DFT results

CdHfAs2O8 [I-4m2], Ge(As) (site 1 of 2), site fraction 1/6
functional: revPBE
net spin moment of the cell: 0.999 μB
largest spin moment on one atom: 0.100 μB

TeSO6 [R-3], Nb(Te), site fraction 1/4
functional: PBEsol
net spin moment of the cell: 0.994 μB
largest spin moment on one atom: 0.042 μB

Ca3PbF8 [P4/mmm], neutral F(i), cell size N_atoms = 24
functional: AM05
remark: doubtful
net spin moment of the cell: 0.000 μB
largest spin moment on one atom: 0.000 μB

ScSbO4 [I-4], Cd substituting for Sc, 1 in 8
functional: r2SCAN
net spin moment of the cell: 1 μB
largest spin moment on one atom: 0.172 μB

FeScO3 [R32], neutral V(O) (next to 2 Fe and 2 Sc), cell size N_atoms = 40
functional: PBEsol
net spin moment of the cell: 0.000 μB
largest spin moment on one atom: 3.449 μB

ordered Hf0.5Zr0.5SiO4 [I-4m2], Sb(Si) (site 2 of 2), doped with 25% antimony
functional: PBE
remark: doubtful
net spin moment of the cell: 0.500 μB
largest spin moment on one atom: 0.109 μB

hexagonal Gd2O3 [P-3m1], N substituting for O (4-fold site), 5.56% N
functional: r2SCAN
net spin moment of the cell: 83 μB
largest spin moment on one atom: 6.749 μB

HfCoSi [Imm2], neutral Co(i), biaxial ε∥ = -0.75%, (110) plane in the ordered lattice's basis, cell size 24 atoms
functional: PBEsol
net spin moment of the cell: 0.006 μB
largest spin moment on one atom: 0.001 μB

ordered Zr0.5Ti0.5N [R-3m], vanadium-for-titanium substitution, doped with 25% vanadium
functional: r²SCAN+rVV10
remark: doubtful
net spin moment of the cell: 1.462 μB

Sc2AlN3 [P-3m1], neutral V(Al), cell size N_atoms = 48
functional: PBE
remark: doubtful: the moment doesn't fit the electron count, so bands are partly filled on this k-mesh
net spin moment of the cell: 2.344 μB
largest spin moment on one atom: 0.264 μB

ordered Mg0.5Zn0.5O [P4/mmm], neutral F(i), cell size N_atoms = 32
functional: PBEsol
net spin moment of the cell: 1 μB
largest spin moment on one atom: 0.554 μB

AlN [F-43m], C substituting for N, 1 in 27
functional: PBE
net spin moment of the cell: 1 μB
largest spin moment on one atom: 0.331 μB

GeSi2O6 [C2], Sb(Ge), site fraction 1/4
functional: PBE
net spin moment of the cell: 1 μB
largest spin moment on one atom: 0.218 μB

KCaCO3F [P-6m2], neutral V(K), cell size N_atoms = 28
functional: PBE
remark: doubtful: the moment doesn't fit the electron count, so bands are partly filled on this k-mesh
net spin moment of the cell: 0.778 μB
largest spin moment on one atom: 0.064 μB

ordered MgSn0.25Ge0.25Si0.5N2 [P1], neutral V(Mg) (site 2 of 4), cell size N_atoms = 32
functional: optB88-vdW
net spin moment of the cell: 2 μB
largest spin moment on one atom: 0.314 μB

LiAuS [Fddd], neutral S-on-Au antisite, 24-atom cell
functional: PBE
net spin moment of the cell: 0.996 μB
largest spin moment on one atom: 0.183 μB

GeSi2N4 [P2_1/m], Se(N) (site 3 of 4), site fraction 1/16
functional: PBEsol
net spin moment of the cell: 1 μB
largest spin moment on one atom: 0.201 μB

InGaAl2O6 [R3], neutral Ga vacancy, 40-atom cell
functional: PBE
net spin moment of the cell: 3 μB
largest spin moment on one atom: 0.377 μB

Sc2O3 (scandium oxide) [R-3c], As(O), site fraction 1/24
functional: PBE
net spin moment of the cell: 1 μB
largest spin moment on one atom: 0.308 μB

ordered Cd0.75Zn0.25S0.25Se0.75 [R3m], neutral V(Cd), cell size N_atoms = 32
functional: r²SCAN+D3(BJ)-ATM
remark: doubtful: the moment doesn't fit the electron count, so bands are partly filled on this k-mesh
net spin moment of the cell: 0.889 μB
largest spin moment on one atom: 0.175 μB

NaBeSb [P6_3/mmc], Al(Be), biaxial ε∥ = -1.6% on (0001), doping level 1/8
functional: r2SCAN
remark: doubtful
net spin moment of the cell: 0.998 μB

SrHBr (strontium hydride bromide) [P4/nmm], Te(Br), site fraction 1/16
functional: r²SCAN+rVV10
net spin moment of the cell: 1 μB
largest spin moment on one atom: 0.458 μB

Mo2S3Te [P3m1], neutral Mo-on-Te antisite, 24-atom cell
functional: HSEsol
net spin moment of the cell: 2 μB
largest spin moment on one atom: 2.072 μB

ordered In0.5Ga0.5N [P3m1], neutral V(In) (site 1 of 2), biaxial ε∥ = +2.4%, (0001) plane in the ordered lattice's basis, cell size 32 atoms
functional: PBEsol
remark: doubtful: the moment doesn't fit the electron count, so bands are partly filled on this k-mesh
net spin moment of the cell: 2.816 μB
largest spin moment on one atom: 0.456 μB